PBEsol on r2SCAN geometries run on adsorbate-free buckled-dimer Si(100)-p(2×2) surface, one impact of a neutral 5 eV Cl atom, incident along the normal, on a line that passes 1.79 Å from Si at the top and 0.84 Å from Si 1.4 Å below the top, slab at 0 K (remark: not checked against measurements; one trajectory, not a mean) finished: lasting energy change (of the relaxed slab holding the Cl and whatever left it, at rest, over the untouched slab and the free projectile) = -3.75 eV